First-principles data

According to MACE-MPA-0 (machine-learned potential), V3HfCN3 (I4mm) has a frequency of the lowest Γ-point optical mode (negative values denote imaginary frequencies) of 108.1 cm⁻¹.
According to rev-vdW-DF2, Sn5Si (P-62m) (remark: doubtful) has a DOS within ~0.2 eV of E_F of 0.524 states/eV per atom.
According to r²SCAN, AlSn3C3N (Pm) has an electron effective mass m* of 0.16 m0.
At the PBEsol+DMFT level, MnGaGe (P4/nmm) (shear strain of +1.5% between the [110] and [001] directions) shows a calculated E_gap of 0.0 eV.
According to HSE06, ZrAgCu (I4mm) has an isotropic shear modulus μ (Hill approximation) of 34.08 GPa, a Young's modulus (Voigt–Reuss–Hill average) of 93.44 GPa, an elastic modulus C11 of 134.9 GPa, an elastic modulus C12 of 126.7 GPa, an elastic modulus C13 of 94.81 GPa and an elastic modulus C33 of 185.2 GPa.
At the rVV10 level, ordered Ti0.5Hf0.5S2 (P-6m2) shows a DOS within ~0.2 eV of E_F of 0.402 states/eV per atom.
At the r²SCAN level, Hf3C2N (P-3m1) shows a cell volume per atom of 12 Å³ per atom.
According to PET-OMAD-S (machine-learned potential), CuAgIn2S2Se2 (P1) has a compression modulus of 60 GPa.